r²SCAN predicts that Tl<sub>4</sub>Nb<sub>4</sub>O<sub>13</sub> (space group Pmma) (element: Tl) has a mean screening shift of Tl 4f7/2 of 1.10 eV.